Calculated properties

formula & symmetry & method & strongest infrared line [cm-1] & strongest infrared line's intensity [km/mol] & total infrared intensity [km/mol] & highest polar longitudinal frequency [cm-1] \\
\hline
LaBi$_3$Ti$_3$O$_{12}$ & Pc & r2SCAN & 245 & 2674 & 30227 & 859 \\
SrLaInO$_4$ & Pca2$_1$ & r2SCAN & 310 & 686 & 5349 & 624 \\
rhombohedral double perovskite lanthanum nickel manganese oxide & - & PBEsol+U & 412 & 2160 & 9281 & 672 \\
BaHo2ZnO5 & Pnma & r2SCAN & 296 & 1241 & 6561 & 608 \\
CuMg$_2$TeO$_6$ & P1 & r2SCAN and HSE06 & 516 & 1139 & 6398 & 775 \\
NiSi3P4 & I-42m & r2SCAN & 501 & 927 & 2606 & 519 \\
MgGa$_2$Te$_4$ & I-4 & r2SCAN+rVV10 and r2SCAN & 244 & 459 & 1358 & 272 \\
glaserite-type tripotassium sodium diselenate & P-3m1 & r2SCAN & 858 & 1677 & 4190 & 963 \\
In$_2$HfF$_6$ & P-3m1 & r2SCAN+rVV10 and r2SCAN & 444 & 2457 & 4406 & 601 \\
Cs2SnF6 & P-3m1 & r2SCAN & 540 & 564 & 1483 & 577 \\
barium zinc oxide & Cmcm & r2SCAN & 285 & 589 & 2391 & 661 \\
CrVO4-type titanium(III) orthophosphate & - & r2SCAN+U and HSE06 & 939 & 1354 & 6168 & 1205 \\
strontium aluminosilicate & P-3c1 & r2SCAN & 909 & 3210 & 8549 & 1270 \\
aluminium monotelluride & P6$_3$/mmc & r2SCAN+rVV10 and r2SCAN & 261 & 337 & 365 & 293 \\
Cu2FeSn3S8 & R-3m & r2SCAN+U and PBEsol+U & 228 & 2268 & 4027 & 358 \\
PbCN2 & Pnma & r2SCAN+rVV10 and r2SCAN & 2012 & 5986 & 8513 & 2164 \\